Calculated properties

* YHf6Pt7Ge7 (R3, rhombohedral): r2SCAN bulk modulus 153 GPa
* neodymium sulfoiodide (NdSI) (Pca21, orthorhombic): r2SCAN+rVV10 bulk modulus 48 GPa
* tungsten telluride (WTe2) (R3m, rhombohedral): r2SCAN+rVV10 bulk modulus 40 GPa
* Hf3Co2Si3 (Cmcm, orthorhombic): r2SCAN bulk modulus 178 GPa
* Hf9C4N6 (C2/c, monoclinic): r2SCAN bulk modulus 241 GPa
* AgAl2F7 (Imma, orthorhombic): r2SCAN bulk modulus 62 GPa
* CsRb2MoO5 (I4/mcm, tetragonal): r2SCAN+U bulk modulus 25 GPa
* Zr5Pb2B8 (P-6m2, hexagonal): r2SCAN bulk modulus 116 GPa
* Cs4Rb6K4Si4Te3F24 (R-3m, rhombohedral): r2SCAN bulk modulus 16 GPa
* Sr5O4 (R-3m, rhombohedral): r2SCAN+rVV10 bulk modulus 66 GPa
* In7As5Te3 (P3m1, trigonal): r2SCAN+rVV10 bulk modulus 45 GPa
* Sc5Hf2Cd2B12 (P-3m1, trigonal): r2SCAN bulk modulus 155 GPa